Calculated properties

| Compound | Symmetry | Theory | Remark | ΔH_mix relative to MoS2 (R3m) and NbS2 (R3m) [meV per atom] |
|---|---|---|---|---|
| NbMoS4 | Pm | r²SCAN | doubtful: it includes the strain energy of another functional's geometry | 8.020 |